Calculated properties

CrNi3 (I4/mmm) | DFT (r2SCAN) | Im ε_inter at ħω = 3 eV 20 | Im ε_inter at ħω = 5 eV 6.0
K₄Se₂SnTe₂ (No. 62), 119Sn Mössbauer spectroscopy | r²SCAN+rVV10 | δ_IS (Sn, rel. to CaSnO₃ or SnO₂) 1.57 mm/s | Sn quadrupole splitting 0.61 mm/s | EFG V_zz (Sn) -6.93 ×10²¹ V/m² | asymmetry parameter η of the Sn EFG tensor 0.59
BaGa₁₂Ni₆ (No. 166) | DFT (r2SCAN) | ΔE_f -0.35 eV per atom
C₂H₂KN₅O₂ (No. 14) | r²SCAN+rVV10 | elastic tensor component C44 13.1 GPa | elastic tensor component C55 10.5 GPa | elastic tensor component C66 8.7 GPa | elastic tensor component C15 1.7 GPa | elastic tensor component C25 -2.2 GPa | elastic tensor component C35 0.3 GPa
AlSn₂Y₂ (No. 71) | DFT (r2SCAN) | Im ε_inter at ħω = 0.5 eV 28 | Im ε_inter at ħω = 0.75 eV 20 | Im ε_inter at ħω = 1 eV 20 | Im ε_inter at ħω = 1.25 eV 20 | Im ε_inter at ħω = 1.5 eV 19 | Im ε_inter at ħω = 2 eV 15
Br₃OPu₂ (No. 12) | hybrid DFT (HSE06) | calculated bandgap energy 0.92 eV
MgO₈P₂SnSr (No. 2) | DFT (r2SCAN) | energy above the convex hull 46 meV atom⁻¹ | atomization energy per atom 5.42 eV per atom | ρ 3.67 g cm⁻³ | formation enthalpy with spin-orbit coupling -2.626 eV per atom
Ca₄N₈PuTh₃ (No. 166) | DFT (r2SCAN) | magnitude of the Pu spin magnetic moment with spin-orbit coupling 3.50 μB | net spin magnetisation including spin-orbit coupling 3.86 μB per formula unit